First-principles data

We ran HSE06 on Ca4Al6WO16 [I-43m] and found that its elastic stiffness constant C33 is 116 GPa, its elastic stiffness constant C44 is 56.9 GPa and its elastic stiffness constant C66 is 56.9 GPa.
When L12 ZrRh3 [Pm-3m] is calculated with revPBE, the elastic stiffness constant C33 is 304 GPa, the elastic stiffness constant C44 is 137 GPa and the elastic stiffness constant C66 is 137 GPa.